First-principles data

| Formula | System | Functional | Remark | Result |
|---|---|---|---|---|
| alpha-cristobalite SiO2 (101) surface, single silanol coverage 4.9 /nm² | reaction O-WF5* + SiH4 → O-WHF4* + SiH3F (ligand swap with a co-reactant; following O-H* + WF6 → O-WF5* + HF; the grafted W is bonded to one O of the surface), cell cross-section 1.63 nm² parallel to the surface | ωB97M-V//r2SCAN+rVV10 | not checked against measurements | adsorption energy of the reactant before it reacts (negative values mean binding) -0.29 eV; ΔE_rxn from the separated reactants to the separated products 0.26 eV; reaction energy from separated reactants to separated products, best site found 0.19 eV; energy change from separated reactants to products still adsorbed on the surface 0.00 eV; energy cost of desorbing the gaseous product from the surface 0.26 eV |
| Si(100)-(2×1) surface with every surface dimer terminated by one H per atom | etch step H2O2(g) → H2O (near the surface, with no covalent bond to it) + O (on the site's own Si and its neighbour Si), with the surface's Si-Si parted (the first reaction of H2O2 near the Si-Si back bond of (*O)(*Si)(*SiH)SiH; O inserted in one of its back bonds), simulation cell with a 1.18 nm² cross-section parallel to the surface | HSE06-D3(BJ)//r2SCAN+rVV10 with a CCSD(T) cluster correction | not checked against measurements | ΔE_ads before reaction (negative if bound) -0.32 eV; reaction energy from the separated reactants to the product -5.97 eV |
| otherwise H-passivated 4H-SiC(11-20) | reaction N2(g) → N2* (addition to dangling bonds; one N atom bonds to each site) at two top atoms that surface each other across a trough (bare Si and bare C), cell cross-section 1.07 nm² parallel to the surface | r2SCAN+rVV10 | not checked against measurements; one of the step's bonds has already formed | adsorption energy of the reactant before it reacts (negative values mean binding) -0.60 eV |
| (100) germanium with a 2×1 dimer reconstruction and every dimer atom singly Cl-terminated | etch step (*Ge)2(*GeCl)GeCl + H2O(g) → (*Ge)2GeCl(OH) + *GeHCl (H2O breaking the Ge-Ge dimer bond), computational cell spanning 1.28 nm² in the surface plane | HSE06-D3(BJ)//r2SCAN+rVV10 | not checked against measurements | ΔE_ads prior to reaction (< 0 when bound) -0.31 eV; reaction energy from separated reactants to product 0.69 eV; reaction energy E_rxn of product formation at the best site located, referenced to infinitely separated reactants 0.56 eV |
| OH/NH-terminated β-Si3N4(0001) (6.0 OH/nm², 6.0 NH/nm²) | etch step (*N)2(*NH)SiF + H2O(g) → (*N)(*NH)SiF(OH) + *NH (H2O breaking the Si-N back bond (to *N)), computational cell spanning 1.50 nm² in the surface plane | HSE06-D3(BJ)//r2SCAN+rVV10 with a ωB97M-V cluster correction | not checked against measurements; the surface is metastable, as it has a lower form | ΔE_ads prior to reaction (< 0 when bound) -0.52 eV; reaction energy from separated reactants to product 0.44 eV |